We ran r2SCAN on Nb2Rh2GaSb (#122) and found that its high-frequency dielectric constant is 21.8, its ε_ionic is 9.25, its refractive index n is 4.67, its birefringence is 0.014, its sub-gap reflectivity R is 0.419 and its electronic contribution to the polarizability is 23.3 Å³ per formula unit.